| formula | space group | case | theory | remark | result |
|---|---|---|---|---|---|
| elementary step SiBrCl* + * → SiBr* + Cl* on TaSi2(10-12) with Si termination | - | - | harmonic transition-state theory on rev-vdW-DF2 | this method missed its lab check on barriers; the saddle is mainly another motion than the bond's breaking | lg(k_fwd/s⁻¹) at 200 °C 9.2; lg(k_fwd/s⁻¹) at 300 °C 9.7; lg(k_fwd/s⁻¹) at 400 °C 10.1; 300 °C reverse rate constant per site at unit coverages, log10(k/s⁻¹) 3.3 |
| zinc-blende AlAs | F-43m | Ti on Al's site, charge +1 | r2SCAN | - | off-center displacement of Ti 0.01 Å |
| threefold-coordinated Si with two O and one Si neighbours and an unpaired dangling bond, near the SiO2/Si(110) interface | - | 1.4 Å into the amorphous SiO2 from interface 1, total charge 0, reaction: Si-H + H2O → Si-OH + H2 | HSE06 + transition-state theory with a kT/h prefactor | one path at one site in one model; not checked against measurements | log₁₀ of the forward reaction rate (s⁻¹) including zero-point energy at 125 °C -7.0; log₁₀ of the forward reaction rate (s⁻¹) including zero-point energy at 400 °C 1.4 |
| beta-SiC | - | Br at the C position, charge +3, no free-carrier scattering, 1e20 defects/cm³, 300 K, relaxation-time approximation | PBEsol (partly with r²SCAN force constants) + T-matrix and Boltzmann transport | the same calculation in r2SCAN missed its lab check on dopants that give free carriers; the defect's scattering is probably a little low; may not be converged in the phonon mesh; from a small supercell, whose images affect the defect strongly | cut-off frequency below which phonon modes account for 50% of the lattice heat conduction 2.0 THz; phonon mean free path ℓ at which the normalised accumulated κ is 50% 1800 nm |
| H-passivated AlN(0001) (2×2) surface with N adatoms | - | reaction In(CH3)3(g) + H* → In(CH3)2* + CH4(g) (exchange with a surface group; the molecule's C atom bonds to the surface group's H atom, and the rest of the molecule stays on the surface) at a surface N adatom, 1.00 nm² cell | transition-state theory on r²SCAN+rVV10 | not checked against measurements; a higher saddle may lie on the way | lg(r/s⁻¹) per free surface site, gas → TS, 1 Torr, 1100 °C -0.8; lg(r/s⁻¹) per free surface site, gas → TS, 1 Torr, 1350 °C -0.5; lg(r/s⁻¹) per free surface site, gas → TS, 1 Torr, 1600 °C -0.3; log10 of the rate constant in s⁻¹ from the adsorbed state at 1100 °C 7.7; log10 of the rate constant in s⁻¹ from the adsorbed state at 1350 °C 8.5; log10 of the rate constant in s⁻¹ from the adsorbed state at 1600 °C 9.0 |
| isolated Mg⁰–Mn⁰ atom pair | - | lowest electronic state found, classical scattering by the repulsive part of the potential, by centre-of-mass energy | scalar-relativistic r²SCAN | not checked against measurements | transport cross-section σ_tr at E = 100 eV 2.95 Å²; transport cross-section σ_tr at E = 300 eV 1.64 Å²; transport cross-section σ_tr at E = 1000 eV 0.744 Å²; transport cross-section σ_tr at E = 3000 eV 0.340 Å² |
| amorphous Si3N4 | - | reaction Si-N + HCl → Si-Cl + H-N of one molecule with one Si-N bond, at one 1.65 Å bond picked as typical, with the attacked Si bonded to 4 N, and the leaving N to 2 Si at an angle of 129° to the bond | PBE0-D3(BJ) on r²SCAN+rVV10 geometries | a learned potential made the glass | calculated HOMO–LUMO gap at Γ of the initial molecule-free cell 5.17 eV |
| amorphous In-Ga oxide (In:Ga = 3:1) | - | O atom (bonded to 3 In and 1 Ga; 2.80 Å from the defect) at interstitial H (charge -1; as H on metal; nearest metals Ga at 1.5 Å, In at 2.3 Å, In at 2.5 Å, In at 3.3 Å and Ga at 3.4 Å) | r2SCAN | not checked against measurements; a learned potential made the glass; usually not the lowest form at this charge; includes a lasting rearrangement of the glass; without the cell's charged background, about 0.2 eV higher per unit of positive charge; with the core hole its sign may differ | initial-state O 1s core-level shift (CLS) from the mean O binding energy in the defect-free film -0.42 eV; change in the atom's initial-state O 1s binding energy on introducing the defect -0.12 eV |
| the reaction Al(CH3)2Cl* + TaBr5* → Al(CH3)2BrCl* + TaBr4* on Al-terminated Al3Ta(110) | - | - | harmonic transition-state theory on r²SCAN+rVV10//rev-vdW-DF2 | the same calculation in rev-vdW-DF2 missed its lab check on barriers; further bonds break past the saddle | log10(k_f/s⁻¹) at 200 °C, per site at unit coverages 2.0; log10(k_f/s⁻¹) at 300 °C, per site at unit coverages 3.8; log10(k_f/s⁻¹) at 400 °C, per site at unit coverages 5.1; 300 °C reverse rate constant per site at unit coverages, log10(k/s⁻¹) -2.3 |
| K/1T-PtS2 monolayer with one upper-face S monovacancy (one K atom, no substrate) | - | - | r²SCAN+rVV10 | not checked against measurements | penetration barrier from above, relative to the landing site 5.24 eV; E_a for penetration of the sheet from below, from the landing site 5.06 eV |
| α-Al2O3(0001) (hydroxylated, bridging OH: 15.3 nm⁻²) | - | band of the bend of OH bonded to two Al and Mo (2 modes per cell) at the reacting site after the step O-H* + O-MoF5* → (O)2MoF4* + HF (earlier: MoF6 binds at O-H and loses F as HF), 1.4 nm² cell | PBEsol | not checked against measurements; the product may have lower forms; less sure, as it couples to atoms that were held | integrated IR absorption intensity per cell, polarised along the surface normal 17 km/mol |
| Si(001)-(2×1):H surface, apart from the reacting sites | - | reaction Cl* + H* → HCl(g) (recombinative desorption) at facing atoms of two dimer rows (Si-Cl and Si-H), 2.36 nm² cell | HSE06-D3(BJ)//r²SCAN+rVV10 | not checked against measurements | reaction energy including product desorption 3.18 eV |
| Ta4N3 | I4/mmm | Mo migration by the vacancy mechanism, an ordered alloy, on Ta's site, paired with a vacancy of Ta, rich limits set by the pure elements or spontaneous vacancies, ignoring other compounds | r2SCAN | this method missed its lab check; diffusion in real samples may be far faster | E_a for diffusion, equilibrium c_v, Ta-rich 4.88 eV; E_a for diffusion, equilibrium c_v, N-rich 4.60 eV |
| BN | F-43m | Fe on B's site | r²SCAN with HSE06 band edges | this method missed its lab check | maximum stable charge state, q_max 1 e |
| isolated P⁰–In⁰ atom pair | - | lowest electronic state found, relative to the separate atoms | scalar-relativistic r²SCAN | not checked against measurements | pair potential V(r) at r = 0.25 Å 7877.5 eV; pair potential V(r) at r = 0.3 Å 5248.4 eV; pair potential V(r) at r = 0.35 Å 3641.4 eV; pair potential V(r) at r = 0.4 Å 2557.1 eV; pair potential V(r) at r = 0.45 Å 1841.0 eV; pair potential V(r) at r = 0.5 Å 1360.3 eV |
| single H atom inserted into amorphous Ti60Ni40 | - | mean over cells, no tunneling | r²SCAN + harmonic transition-state theory | this method missed its lab check on diffusion barriers; for H in metallic glasses such barriers are mostly above the measured ones; a learned potential made the glass; may be off by several orders of magnitude | log₁₀[D(25 °C)/(m²/s)] -16.6; log₁₀[D(100 °C)/(m²/s)] -14.6; log₁₀[D(400 °C)/(m²/s)] -10.9 |